Formula  Case  Theory  Remark  Surface stress along the cell's 6.20 Å edge (positive if tensile) [N/m]  Surface stress perpendicular to the cell's 6.20 Å edge (positive if tensile) [N/m]  Magnitude of the shear surface stress along the cell's 6.20 Å edge [N/m]
(10-10)-cut slab of B4 (wurtzite, P63mc) AlN with 6 cationic layers and vacuum on both sides  2×1 slab model with a 31 Å² cross section, 1 NH<sub>3</sub> added to each of its two faces  r2SCAN+rVV10  not checked against measurements  2.48  -0.59  0.00